Simulation summary

crystal  method  remark  interface separation energy [J m-2]
P63/mcm Zr5Al3C(10-10) on F-43m AlAs(110)  r2SCAN+rVV10  this method failed a lab check: work of separation  1.85
antiperovskite Ti3AlN(100) on tetragonal Cu2ZnSiTe4(001)  r2SCAN+rVV10  this method failed a lab check: work of separation  1.63